| Crystal | Space group | Case | Method | Remark | Result |
|---|---|---|---|---|---|
| HfZrBi | Pnma | (010) face, film thickness 7.8 Å | DFT (PBEsol) | - | density of electronic states g(E) within roughly 0.2 eV on either side of the Fermi level 1.046 states/eV per atom |
| RbAgBr3 | I4/m | - | r2SCAN+D3(BJ) | - | computed band gap Eg 0.00 eV |
| Sc₃S₂ | R3̄m | (112̄0) face, film thickness 3.6 Å | DFT-LDA | - | density of electronic states g(E) within roughly 0.2 eV on either side of the Fermi level 1.478 states/eV per atom |
| Mg₂GeO₄ | R3̄ | neutral magnesium vacancy (site 2 of 2), 42-site supercell, all Δμ = 0 relative to the elemental phases | DFT-LDA | doubtful: it includes the strain energy of another functional's geometry | E_form 8.62 eV |
| InGa₃PAs₃ | P1 | (010) face, film thickness 4.0 Å | DFT (PBEsol) | - | surface energy 0.53 J/m2 |
| Ti4NbAl5 | Cm | Pb substituting for Al (next to 6 Al, 2 Nb and 4 Ti), 1 in 15 | HISS | - | density of electronic states g(E) within roughly 0.4 eV on either side of the Fermi level 0.445 states/eV per atom |
| K₂VBr₆ | C2/m | - | WC | - | density of electronic states g(E) within roughly 0.2 eV on either side of the Fermi level 0.720 states/eV per atom; spin polarization ratio near the Fermi energy 100 %; largest on-site spin moment 1.044 Bohr magnetons |
| Pt₂Cu₃ | P4₂/m | (110) face, film thickness 8.2 Å | PET-OMAD-S (machine-learned potential) | - | surface energy 2.09 J/m2 |
| TaW3S5Se3 | Cm | neutral S vacancy (site 5 of 5), 24-atom cell | HSE06+D3(BJ) | - | density of electronic states g(E) within roughly 0.4 eV on either side of the Fermi level 0.230 states/eV per atom |
| PtSeTe | P2₁/m | neutral selenium on the platinum site, supercell of 24 atoms | DFT (PBEsol) | - | density of electronic states g(E) within roughly 0.4 eV on either side of the Fermi level 0.347 states/eV per atom |
| LiAuH₂ | R3̄m | (112̄0) face, film thickness 11.0 Å | sX-LDA | - | ionization potential (IP) 5.57 eV |
| CaZn₂AlSi | I4̄m2 | (100) face, film thickness 6.0 Å | PET-OMAD-S (machine-learned potential) | - | surface energy 0.96 J/m2 |
| Ti₂Pd₂InSb | Fdd2 | neutral interstitial titanium, supercell of 24 atoms | HSE06 hybrid DFT | doubtful: the moment doesn't fit the electron count, so bands are partly filled on this k-mesh | computed energy gap between occupied and unoccupied states 0.000 eV; net μ_spin per cell 3.75 Bohr magnetons; largest on-site spin moment 1.381 Bohr magnetons |
| MgSc3In | Cmcm | (010) surface, 10.3 Å film | LDA (VWN) | doubtful: it includes the strain energy of another functional's geometry | surface energy 1.52 J/m2 |
| KCo₂Se₂ | I4/mmm | - | HSE12s | - | computed band gap Eg 0.00 eV |
| LaRhC₂ | P4₁ | substitutional palladium on the rhodium site, substituted fraction x = 1/8 | optB86b-vdW | doubtful: it includes the strain energy of another functional's geometry | ΔE_sub 0.47 eV |